First-principles data

## trigonal CdZn$_2$SeTe$_2$ (P3m1), -0.75% uniaxial deformation along [11$\bar{2}$0]
WC results
energy difference ΔE with respect to the unstrained lattice: 0.260 meV/atom
uniaxial stress (+ tensile, − compressive): -0.393 GPa

## rhombohedral Ga$_2$Al$_2$B$_3$As$_7$ (R3m), +3% equibiaxial strain in (0001), other strain components zero
PBEsol results
energy difference ΔE with respect to the unstrained lattice: 20.06 meV/atom
mean biaxial stress (tension positive): 5.367 GPa

## monoclinic Ta$_2$Se$_3$ (P2$_1$/m), -1.5% equibiaxial strain in (001)
PET-OMat-S (machine-learned potential) results
energy difference ΔE with respect to the unstrained lattice: 3.172 meV/atom
mean biaxial stress (tension positive): -1.732 GPa

## Cu2CdO4 (I41/a), +1.5% biaxial strain in the (001) plane
PBEsol results
energy difference ΔE with respect to the unstrained lattice: 2.344 meV/atom
mean biaxial stress (tension positive): 2.898 GPa

## tetragonal LaLuV$_2$O$_8$ (I$\bar{4}$m2), -2.4% equibiaxial strain in (100), other strain components zero
MACE-MPA-0 (machine-learned potential) results
energy difference ΔE with respect to the unstrained lattice: 18.84 meV/atom
mean biaxial stress (tension positive): -9.317 GPa

## trigonal InGa$_7$Te$_2$Se$_6$ (P3m1), +1.6% equibiaxial strain in (0001)
r2SCAN+D3(BJ) results
energy difference ΔE with respect to the unstrained lattice: 4.159 meV/atom
mean biaxial stress (tension positive): 1.642 GPa

## orthorhombic Ba$_2$HfSTe$_2$Se (Immm), -0.8% equibiaxial strain in (010)
CHGNet 0.3.0 (machine-learned potential) results
energy difference ΔE with respect to the unstrained lattice: 0.816 meV/atom
mean biaxial stress (tension positive): -0.492 GPa

## Sr2Zn4GeSi3 (P-4m2), -1% biaxial strain in the (001) plane
PET-MAD-S 1.6 (machine-learned potential) results
energy difference ΔE with respect to the unstrained lattice: 1.448 meV/atom
mean biaxial stress (tension positive): -1.211 GPa

## LaNiO2 (P4/mmm), +0.8% uniaxial strain along [001]
PBEsol results
remark: doubtful
energy difference ΔE with respect to the unstrained lattice: 0.561 meV/atom
uniaxial stress (+ tensile, − compressive): 1.796 GPa

## MnAl2TiO6 (R3), -1% biaxial strain in the (0001) plane
SevenNet-l3i5 (machine-learned potential) results
remark: not the ground state
energy difference ΔE with respect to the unstrained lattice: 2.672 meV/atom
mean biaxial stress (tension positive): -4.406 GPa

## orthorhombic hafnium trisulfide (Cmcm), +1% equibiaxial strain in (010)
r2SCAN+D3(BJ) results
energy difference ΔE with respect to the unstrained lattice: 1.874 meV/atom
mean biaxial stress (tension positive): 1.540 GPa

## cubic FeCo$_7$ (Fm$\bar{3}$m), +1% equibiaxial strain in (001)
MEAM (force field) results
energy difference ΔE with respect to the unstrained lattice: 1.667 meV/atom
mean biaxial stress (tension positive): 2.347 GPa

## famatinite Cu$_3$SbS$_4$, +0.5% uniaxial deformation along [001]
PET-OMAD-S (machine-learned potential) results
energy difference ΔE with respect to the unstrained lattice: 0.054 meV/atom
uniaxial stress (+ tensile, − compressive): 0.182 GPa

## tetragonal Zr$_3$Co$_2$Cu (P4/mmm), +0.5% equibiaxial strain in (001)
MACE-MPA-0 (machine-learned potential) results
energy difference ΔE with respect to the unstrained lattice: 0.338 meV/atom
mean biaxial stress (tension positive): 0.652 GPa

## orthorhombic Cd$_3$In$_2$Al (Cmmm), -2.4% equibiaxial strain in (001)
PBEsol results
remark: doubtful
energy difference ΔE with respect to the unstrained lattice: 9.124 meV/atom

## hexagonal silica (P6$_2$22), -1.6% uniaxial deformation along [0001]
BKS (force field) results
energy difference ΔE with respect to the unstrained lattice: 1.107 meV/atom
uniaxial stress (+ tensile, − compressive): -1.565 GPa

## Rb3CrTe4 (I-43m), -1% biaxial strain in the (001) plane
MACE-MPA-0 (machine-learned potential) results
energy difference ΔE with respect to the unstrained lattice: 0.661 meV/atom
mean biaxial stress (tension positive): -0.241 GPa

## rhombohedral LaZnGeI (R$\bar{3}$m), +2.4% equibiaxial strain in (0001)
PET-OMat-S+D3(BJ) (machine-learned potential) results
energy difference ΔE with respect to the unstrained lattice: 9.083 meV/atom
mean biaxial stress (tension positive): 2.062 GPa

## monoclinic BaAl$_4$O$_7$ (C2/c), uniaxially strained by +3.6% along [001], zero transverse strain
HSE06 results
remark: doubtful: two programs disagree under PBEsol
energy difference ΔE with respect to the unstrained lattice: 10.56 meV/atom

## Au4Cu3In (I4/mmm), +0.8% uniaxial strain along [100]
r2SCAN results
remark: doubtful
energy difference ΔE with respect to the unstrained lattice: -0.099 meV/atom

## MgCd4S4Te (R3m), +2.4% uniaxial strain along [0001]
MACE-MPA-0 (machine-learned potential) results
energy difference ΔE with respect to the unstrained lattice: 2.640 meV/atom
uniaxial stress (+ tensile, − compressive): 1.317 GPa

## monoclinic Sn$_9$Ge$_3$Si$_8$ (C2), +1% uniaxial deformation along [001]
BEEF-vdW results
energy difference ΔE with respect to the unstrained lattice: 0.538 meV/atom
uniaxial stress (+ tensile, − compressive): 0.650 GPa

## orthorhombic strontium zirconium selenide (Pnma), +0.5% uniaxial deformation along [001]
PBEsol results
energy difference ΔE with respect to the unstrained lattice: 0.115 meV/atom
uniaxial stress (+ tensile, − compressive): 0.311 GPa

## Ni3Ti-type TiPt$_3$, +2% equibiaxial strain in (0001)
PET-OMAD-S (machine-learned potential) results
energy difference ΔE with respect to the unstrained lattice: 15.25 meV/atom
mean biaxial stress (tension positive): 7.856 GPa

## InVO4 (I41/a), +1.5% shear strain between [100] and [001]
r2SCAN results
energy difference ΔE with respect to the unstrained lattice: 0.273 meV/atom
shear stress: 0.515 GPa

## L10 CoPt (P4/mmm), +0.5% uniaxial deformation along [001]
EAM (force field) results
energy difference ΔE with respect to the unstrained lattice: 0.088 meV/atom
uniaxial stress (+ tensile, − compressive): 0.444 GPa

## tetragonal Ca$_2$NiAu$_3$Ga$_4$ (P$\bar{4}$m2), +3.6% equibiaxial strain in (100), other strain components zero
PBEsol results
remark: doubtful
energy difference ΔE with respect to the unstrained lattice: 28.55 meV/atom

## trigonal Si$_5$Ge$_6$C (P3m1), uniaxially strained by +1.5% along [0001], zero transverse strain
PET-OMat-S (machine-learned potential) results
energy difference ΔE with respect to the unstrained lattice: 2.373 meV/atom
uniaxial stress (+ tensile, − compressive): 2.473 GPa

## tetragonal BaPbTa$_2$O$_6$ (P4/mmm), +2% equibiaxial strain in (001)
MACE-MPA-0 (machine-learned potential) results
energy difference ΔE with respect to the unstrained lattice: 10.53 meV/atom
mean biaxial stress (tension positive): 5.842 GPa

## monoclinic Mg$_2$GeSiO$_6$ (Cc), -1.2% uniaxial deformation along [001]
rigid-ion Morse (force field) results
remark: doubtful: this method may have relaxed the cell to another structure than the given one
energy difference ΔE with respect to the unstrained lattice: 0.680 meV/atom
uniaxial stress (+ tensile, − compressive): -1.423 GPa

## tetragonal Sc$_5$Pt$_4$Li (P4/mmm), -1.6% equibiaxial strain in (001)
r2SCAN results
remark: doubtful
energy difference ΔE with respect to the unstrained lattice: 7.080 meV/atom

## MgInSnSb (P4mm), +1.5% uniaxial strain along [001]
PBEsol results
energy difference ΔE with respect to the unstrained lattice: 0.331 meV/atom
uniaxial stress (+ tensile, − compressive): 0.469 GPa